Calculated properties

[GFN1-xTB (tight binding)] Al3Ga3AsP5 (space group Cm): atomic volume = 22.0 A^3/atom
[LDA] Cu2BaAs2 (space group I4/mmm): electronic density of states near the Fermi level (within about 0.4 eV) = 0.434 states/eV per atom
[PBE] SnMg2SiN4 (space group I-4), Al incorporated on the Sn sublattice (AlSn), 1 in 4: computed largest spacing between adjacent energy levels near the Fermi level = 2.169 eV, computed energy gap between occupied and unoccupied states = 0.000 eV
[PBEsol] K5Cl4I (space group C2/m), neutral Cl vacancy (VCl) (site 2 of 2), 30-atom cell (remark: doubtful): net μ_spin per cell = 1.001 Bohr magnetons
[PBE] FeNiB2 (space group P21/m), (010) surface, 9.0 Å film (remark: doubtful): electronic density of states near the Fermi level (within about 0.2 eV) = 0.546 states/eV per atom
[PBE+D3(BJ)] MoTaSSe3 (space group P3m1), neutral Se-on-S antisite defect (SeS), 24-atom cell: average outward movement of the atoms coordinating the defect site = 0.029 Å, largest displacement magnitude among host-lattice atoms = 0.029 Å
[LDA] Zn2AsBr (space group R3m), (11-20) face, 8.1 Å film: electron affinity = 4.33 eV
[rev-vdW-DF2] hafnium oxide (HfO2) (space group P42/nmc), (1 0 0) face, 7.2 Å film: electron affinity = 2.51 eV [expt.: HfO2 (phase not stated): electron affinity 2.7 eV]